{"compound": "Ta2WB6", "space_group": "R-3m", "method": "r2SCAN", "E_form [eV atom⁻¹]": -0.47}
{"compound": "Al4S4TeSe", "space_group": "Imm2, orthorhombic", "method": "PBEsol", "E_form [eV atom⁻¹]": -0.92}
{"compound": "hafnium zinc tin nitride Hf4ZnSnN2", "space_group": "P-6m2, hexagonal", "method": "PBEsol", "E_form [eV atom⁻¹]": -1.10}
{"compound": "SnSi4GeC4", "space_group": "Cm, monoclinic", "method": "r²SCAN+SOC", "remark": "doubtful: it includes the strain energy of another functional's geometry", "E_form [eV atom⁻¹]": 0.15}
{"compound": "Hg4Mg2SeTe5", "space_group": "Cm, monoclinic", "method": "HSE06", "E_form [eV atom⁻¹]": -0.55}
{"compound": "calcium molybdenum oxide CaMo2O4", "space_group": "I41/amd, tetragonal", "method": "HSE06", "E_form [eV atom⁻¹]": -2.08}
{"compound": "In3Al2PAs4", "space_group": "R3m, rhombohedral", "method": "r2SCAN", "E_form [eV atom⁻¹]": -0.46}
{"compound": "calcium magnesium selenide Ca5MgSe6", "space_group": "Cm, monoclinic", "method": "rMS-RPBEl", "remark": "doubtful: it includes the strain energy of another functional's geometry", "E_form [eV atom⁻¹]": -1.67}